DFT results

Q: What does DFT-r2SCAN give for In2Al2P3As (space group P-4m2) (-1.5% uniaxial strain along [110])?
A: The volume is 23.5 Å³/atom.

Task: estimate the DFT (LDA) result for LuTeH (space group P-6m2).
Answer: volume 16.9 Å³/atom

Q: What does DFT-r2SCAN give for CaThF6 (space group Fm-3m)?
A: The volume is 22.6 Å³/atom.

Q: What does BEEF-vdW give for TaNbPt2 (space group C2/m) (+0.8% biaxial strain in the (001) plane)?
A: The volume is 16.8 Å³/atom.